formula	symmetry	case	functional	remark	average electron speed at the Fermi level [10⁵ m/s]
MgAg<sub>2</sub>Sn	P4/mmm	-	r2SCAN meta-GGA	doubtful	10.55
TaNbN2	P-3m1	+1.5% biaxial strain in the (11-20) plane, other dimensions held	DFT (PBEsol)	doubtful	4.371